Calculations on a (010) slab of monoclinic Cs2 Sn1 Te4 Zn2 in C2/m (6.7 Å film) with GGA-PBEsol yield an ionization potential of 2.99 eV.
Calculations on the (11-20) surface of Sc2PBi in R3m (3.7 Å film) with HSE yield an ionization potential of 4.15 eV.
Calculations on a (10-10) slab of rhombohedral Cd1 Pb3 S2 Se2 in R-3m (6.0 Å film) with HSE yield an ionization potential of 5.16 eV.
Calculations on a (010) slab of monoclinic Al1 Ga1 Te3 in Cc (12.6 Å film) with HLE17 yield an ionization potential of 6.21 eV.